First-principles data

Formula, Case, Theory, Remark, Result
the aqueous equilibrium [Co(C2H4NO2)(H2O)4]⁺ + C2H4NO2⁻ ⇌ [Co(C2H4NO2)2(H2O)2] + 2 H2O, "ligand, in any protonation state: glycinate", ωB97M-V/SMD//B3LYP-D4 with no outer waters, this method missed its lab check; the method's mean absolute error on like measurements is 8.1 log units, log K for binding at 25 °C 9.7; ΔG° of reaction at 25 °C -55.5 kJ mol⁻¹
the aqueous equilibrium [MoF5(H2O)]⁻ + F⁻ ⇌ [MoF6]²⁻ + H2O, -, ωB97M-V/C-PCM//B3LYP-D4 with no outer waters, the same calculation in ωB97M-V/SMD missed its lab check, log K for binding at 25 °C 15.2
reaction [Ba(H2O)9]²⁺ + NO3⁻ ⇌ [Ba(NO3)(H2O)8]⁺ + H2O in aqueous solution, "ligand, in any protonation state: nitrate", ωB97M-V/SMD//B3LYP-D4 with 12 explicit outer waters, this method missed its lab check; the method's mean absolute error on like measurements is 1.8 log units, log K for binding at 25 °C 2.2; ΔG° of reaction at 25 °C -12.6 kJ mol⁻¹
aqueous complex-formation reaction Pb(NO3)(H2O)4⁺ + NO3⁻ = Pb(NO3)2(H2O)2⁰ + 2 H2O, "ligand, in any protonation state: nitrate", LC-ωPBE-D3(BJ)/SMD//B3LYP-D4 with no outer waters, the same calculation in ωB97M-V/SMD missed its lab check; the method's mean absolute error on like measurements is 8.8 log units; a structure keeps a stray imaginary mode, log K for binding at 25 °C 5.0
formation of the neutral complex [Ba(C4H4O6)(H2O)7] from [Ba(H2O)9]²⁺ and C4H4O6²⁻ with release of 2 H2O in aqueous solution, "ligand, in any protonation state: L-tartrate", PBE0-D3(BJ)/SMD//B3LYP-D4 with 12 explicit outer waters, the same calculation in ωB97M-V/SMD missed its lab check; the method's mean absolute error on like measurements is 2.2 log units, log K for binding at 25 °C 3.7
aqueous association reaction YF2(H2O)6⁺ + F⁻ = YF3(H2O)4⁰ + 2 H2O, -, LC-ωPBE-D3(BJ)/SMD//B3LYP-D4 with no outer waters, the same calculation in ωB97M-V/SMD missed its lab check; the method's mean absolute error on like measurements is 8.8 log units, log K for binding at 25 °C 15.2
aqueous association reaction ZnCl(H2O)5⁺ + Cl⁻ = ZnCl2(H2O)2⁰ + 3 H2O, -, DLPNO-CCSD(T)/CBS//B3LYP-D4 plus ωB97M-V/SMD solvation with no outer waters, the same calculation in ωB97M-V/SMD missed its lab check; the method's mean absolute error on like measurements is 9.5 log units, log K for binding at 25 °C 13.7
reaction [BiF4(H2O)]⁻ + F⁻ ⇌ [BiF5]²⁻ + H2O in aqueous solution, -, PBE0-D3(BJ)/SMD//B3LYP-D4 with no outer waters, the same calculation in ωB97M-V/SMD missed its lab check; the method's mean absolute error on like measurements is 8.8 log units, log K for binding at 25 °C 8.5
the aqueous equilibrium [In(C3H4N2)(H2O)5]³⁺ + C3H4N2 ⇌ [In(C3H4N2)2(H2O)4]³⁺ + H2O, "ligand, in any protonation state: imidazole", PBE0-D3(BJ)/SMD//B3LYP-D4 with no outer waters, the same calculation in ωB97M-V/SMD missed its lab check; the method's mean absolute error on like measurements is 8.8 log units, log K for binding at 25 °C 5.0
aqueous-phase reaction [Zn(C2H7NO)(H2O)4]²⁺ + C2H7NO → [Zn(C2H7NO)2(H2O)2]²⁺ + 2 H2O, "ligand, in any protonation state: ethanolamine", ωB97M-V/SMD//B3LYP-D4 with 12 explicit outer waters plus a DLPNO-CCSD(T) correction found without them, the same calculation in ωB97M-V/SMD missed its lab check; the method's mean absolute error on like measurements is 2.3 log units, log K for binding at 25 °C 3.8
reaction [Fe(NH3)3(H2O)3]³⁺ + NH3 ⇌ [Fe(NH3)4(H2O)2]³⁺ + H2O in aqueous solution, -, ωB97M-V/SMD//B3LYP-D4 with 12 explicit outer waters, this method missed its lab check; the method's mean absolute error on like measurements is 1.8 log units, log K for binding at 25 °C 2.0; ΔG° of reaction at 25 °C -11.2 kJ mol⁻¹
aqueous equilibrium [Ce(H2O)8]³⁺ + C3H2O4²⁻ ⇌ [Ce(C3H2O4)(H2O)8]⁺, "ligand, in any protonation state: malonate", r2SCAN-D4/SMD//B3LYP-D4 with no outer waters, "the same calculation in ωB97M-V/SMD missed its lab check; the method's mean absolute error on like measurements is 8.8 log units; Ce's f orbital was held fixed, which can move it by several kJ/mol", log K for binding at 25 °C 12.9
the aqueous equilibrium [Ce(H2O)9]⁴⁺ + F⁻ ⇌ [CeF(H2O)7]³⁺ + 2 H2O, -, r2SCAN-D4/SMD//B3LYP-D4 with 12 explicit outer waters, the same calculation in ωB97M-V/SMD missed its lab check; the method's mean absolute error on like measurements is 1.9 log units, log K for binding at 25 °C 6.9
aqueous equilibrium [Cd(H2O)7]²⁺ + C2H4O7P2⁴⁻ ⇌ [Cd(C2H4O7P2)(H2O)4]²⁻ + 3 H2O, "ligand, in any protonation state: 1-hydroxyethane-1,1-diphosphonate", ωB97M-V/SMD//B3LYP-D4 with no outer waters, this method missed its lab check; the method's mean absolute error on like measurements is 8.1 log units, log K for binding at 25 °C 26.4; ΔG° of reaction at 25 °C -150.5 kJ mol⁻¹
anation of aqueous [ZnCl2(H2O)2] by Cl⁻ to give [ZnCl3(H2O)]⁻ and H2O, -, ωB97M-V/SMD//B3LYP-D4 with no outer waters, this method missed its lab check; the method's mean absolute error on like measurements is 8.1 log units, log K for binding at 25 °C 8.4; ΔG° of reaction at 25 °C -47.9 kJ mol⁻¹
the aqueous equilibrium [In(C2H4NO2)(H2O)4]²⁺ + C2H4NO2⁻ ⇌ [In(C2H4NO2)2(H2O)2]⁺ + 2 H2O, "ligand, in any protonation state: glycinate", DLPNO-CCSD(T)/CBS//B3LYP-D4 plus ωB97M-V/SMD solvation with no outer waters, the same calculation in ωB97M-V/SMD missed its lab check; the method's mean absolute error on like measurements is 9.5 log units, log K for binding at 25 °C 17.6
C2H3N3 binding to [Zn(H2O)6]²⁺ in water (giving [Zn(C2H3N3)(H2O)5]²⁺ + H2O), "ligand, in any protonation state: 1,2,4-triazole", PBE0-D3(BJ)/SMD//B3LYP-D4 with no outer waters, the same calculation in ωB97M-V/SMD missed its lab check; the method's mean absolute error on like measurements is 8.8 log units, log K for binding at 25 °C 1.8
reaction [Fe(NH2OH)(H2O)5]³⁺ + NH2OH ⇌ [Fe(NH2OH)2(H2O)4]³⁺ + H2O in aqueous solution, "ligand, in any protonation state: hydroxylamine", r2SCAN-D4/SMD//B3LYP-D4 with no outer waters, the same calculation in ωB97M-V/SMD missed its lab check; the method's mean absolute error on like measurements is 8.8 log units, log K for binding at 25 °C 7.8
aqueous equilibrium [Zn(H2O)6]²⁺ + C2H4O7P2⁴⁻ ⇌ [Zn(C2H4O7P2)(H2O)4]²⁻ + 2 H2O, "ligand, in any protonation state: 1-hydroxyethane-1,1-diphosphonate", PBE0-D3(BJ)/SMD//B3LYP-D4 with 12 explicit outer waters, the same calculation in ωB97M-V/SMD missed its lab check; the method's mean absolute error on like measurements is 2.2 log units, log K for binding at 25 °C 16.9
ligand substitution [Ni(H2O)6]²⁺ + C4H4O5²⁻ ⇄ [Ni(C4H4O5)(H2O)5]⁰ + H2O in aqueous medium, "ligand, in any protonation state: L-malate", ωB97M-V/SMD//B3LYP-D4 with no outer waters, this method missed its lab check; the method's mean absolute error on like measurements is 8.1 log units, log K for binding at 25 °C 12.2; ΔG° of reaction at 25 °C -69.6 kJ mol⁻¹
reaction [Ir(NH3)2(H2O)4]³⁺ + NH3 ⇌ [Ir(NH3)3(H2O)3]³⁺ + H2O in aqueous solution, -, DLPNO-CCSD(T)/CBS//B3LYP-D4 plus ωB97M-V/SMD solvation with no outer waters, the same calculation in ωB97M-V/SMD missed its lab check; the method's mean absolute error on like measurements is 9.5 log units, log K for binding at 25 °C 14.6
the aqueous equilibrium [Ru(H2O)6]³⁺ + C2H3N4⁻ ⇌ [Ru(C2H4N4)(OH)(H2O)4]²⁺ + H2O, "ligand, in any protonation state: 3-amino-1,2,4-triazole", PBE0-D3(BJ)/SMD//B3LYP-D4 with no outer waters, the same calculation in ωB97M-V/SMD missed its lab check; the method's mean absolute error on like measurements is 8.8 log units, log K for binding at 25 °C 35.1
formation of the neutral complex [Ca(C2O4)(H2O)6] from [Ca(H2O)9]²⁺ and C2O4²⁻ with release of 3 H2O in aqueous solution, "ligand, in any protonation state: oxalate", ωB97M-V/C-PCM//B3LYP-D4 with no outer waters, the same calculation in ωB97M-V/SMD missed its lab check, log K for binding at 25 °C 14.3
aqueous-phase reaction [Co(H2O)6]²⁺ + C2H6O2 → [Co(C2H6O2)(H2O)4]²⁺ + 2 H2O, "ligand, in any protonation state: ethylene glycol", PBE0-D3(BJ)/SMD//B3LYP-D4 with no outer waters, the same calculation in ωB97M-V/SMD missed its lab check; the method's mean absolute error on like measurements is 8.8 log units, log K for binding at 25 °C 0.4